Calculations on Au$_2$ZnSiS$_4$ (space group I$\bar{4}$2m, no. 121) (at 4 GPa) with PBEsol yield a hole eff. mass (directional harmonic avg.) of 0.223 m_e.
With PBEsol, we obtain for MgCdZn$_8$O$_{10}$ (space group P3m1, no. 156) (uniaxial [1$\bar{1}$00] strain of +2%) (remark: doubtful: the gap is so narrow that the bands may be inverted) a hole eff. mass (directional harmonic avg.) of 0.677 m_e.
With PBE, we obtain for Ti$_2$N$_2$O (space group Cmc2$_1$, no. 36) (remark: doubtful) a hole eff. mass (directional harmonic avg.) of 1.794 m_e.
With PBEsol, we obtain for Na$_2$TaNbO$_6$ (space group P4/mmm, no. 123) (uniaxial [100] strain of -3%) (remark: doubtful) a hole eff. mass (directional harmonic avg.) of 1.579 m_e.
With RPBE, we obtain for cubic Cs$_3$Sb (uniaxial [110] strain of -1.2%) (remark: doubtful) a hole eff. mass (directional harmonic avg.) of 0.743 m_e.
With revPBE, we obtain for Sn2Ge2SeTe3 (space group Cm) (-3% uniaxial strain along [001], other dimensions held) a hole eff. mass (directional harmonic avg.) of 0.275 m_e.
Calculations on NaBeAs (space group F$\bar{4}$3m, no. 216) with PBE yield a hole eff. mass (directional harmonic avg.) of 0.213 m_e, a G$_{VRH}$ of 23.45 GPa, an E$_{VRH}$ of 61.81 GPa, a ΔE relative to P63/mmc of 308.0 meV per atom and a Poisson's ratio (Voigt–Reuss–Hill average) of 0.318.
Calculations on VBr$_2$ (space group P$\bar{3}$m1, no. 164) with r²SCAN (remark: not the ground state; doubtful) yield a hole eff. mass (directional harmonic avg.) of 2.778 m_e.